First-principles data

4H-SiC(11$\bar{2}$0) with an adlayer of H, reaction SiH2Cl2(g) + H* → SiH2Cl* + HCl(g) (exchange with a surface group; the molecule's Si atom gives one of its own H atoms to the leaving group, and takes the surface's) at a surface Si atom, 1.07 nm² supercell / HSE06-D3(BJ)//r2SCAN+rVV10 (remark: its k-points omit Γ, so the gap may be too wide) / theoretical pre-reaction bandgap of the thin slab with surface states included 4.53 eV / position of the slab's highest filled level on the vacuum scale prior to the reaction step -5.99 eV / vacuum-referenced LUMO level of the slab prior to the reaction -1.46 eV / theoretical band gap of the thin slab after the reaction step (surface states included, any gas-phase product removed) 4.52 eV / vacuum-referenced highest occupied level of the reacted slab once any volatile product has desorbed -6.36 eV / energy of the slab's lowest unoccupied state relative to the vacuum level after reaction and removal of any gas-phase product -1.84 eV